Simulation summary

Within HSE06 hybrid DFT, CaLaO6TaZn (Cm) (remark: doubtful) is found to have a mean electron mass of 1.03 m_e.
Within MVS, Ba2CaMgSe6Zn2 (C2/m) is found to have a mean electron mass of 0.43 m_e.
Within r2SCAN+D3(BJ)-ATM, BiSbOSe2 (Cmc21) is found to have a mean electron mass of 0.37 m_e.
Within DFT (PBEsol), BiF5ORb2 (I4mm) is found to have a mean electron mass of 1.07 m_e.
rubidium indium oxide (RbInO2) (R-3m) was studied in r2SCAN meta-GGA, where its mean electron mass equals 0.30 m_e.
Within WC, GdHS (P63/mmc) is found to have a mean electron mass of 0.82 m_e.
Within HSE06 hybrid DFT, LiTaIrIn (F-43m) is found to have a mean electron mass of 0.44 m_e.
Within r2SCAN meta-GGA, cesium palladium platinum hydride (Cs4PdPtH4) (Cmmm) is found to have a mean electron mass of 0.41 m_e.
the Mg-Ti-Rh-Al compound MgTiRhAl (F-43m) was studied in MS1, where its mean electron mass equals 1.30 m_e.
Sr4P2HBr (R-3m) was studied in DFT (PBEsol), where its mean electron mass equals 0.73 m_e.
Ag2HfLiNaS4 (P-42m) was studied in r2SCAN meta-GGA, where its mean electron mass equals 0.49 m_e.
Within DFT (PBEsol), lead tin zinc telluride (Pb2Sn2ZnTe5) (P3m1) (remark: doubtful) is found to have a mean electron mass of 0.21 m_e.
Within r2SCAN meta-GGA, Ca2ZrSnN4 (P2/m) is found to have a mean electron mass of 0.42 m_e.
Al3AsPSb (C222) was studied in WC, where its mean electron mass equals 0.31 m_e.
ordered MgSn0.5Si0.5N2 (I-42m) was studied in DFT-LDA, where its mean electron mass equals 0.24 m_e.
barium strontium oxide (Ba2SrO3) (Cmcm) was studied in r2SCAN+D3(BJ) (remark: doubtful), where its mean electron mass equals 0.64 m_e.
Within DFT (PBEsol), titanium manganese rhodium silicide (TiMnRhSi) (F-43m) is found to have a mean electron mass of 0.54 m_e.
Al2InP2Sb (Cm) was studied in TASK (remark: doubtful), where its mean electron mass equals 0.37 m_e.
Within TASK, potassium gold iodide (K5AuI4) (I4/mmm) is found to have a mean electron mass of 0.78 m_e.
Within HISS, ordered Ga0.25Al0.75As0.5P0.25Sb0.25 (Pm) is found to have a mean electron mass of 0.14 m_e.
Within r2SCAN meta-GGA, Na5LiCl3Br3 (P1) is found to have a mean electron mass of 0.45 m_e.
Within rVV10, ordered ScSi0.5Ge0.5Te3 (R3) is found to have a mean electron mass of 0.75 m_e.
Within mTASK, Mg2PbGeAs4 (I-4) (remark: doubtful) is found to have a mean electron mass of 0.28 m_e.
Within BLYP, yttrium gallium nitride (Y5GaN6) (P2/m) is found to have a mean electron mass of 0.23 m_e.